According to r²SCAN+rVV10, C4H12Cl3N4O2Rh (P-1) has an energy spacing of the two uppermost valence bands of 0.02 eV.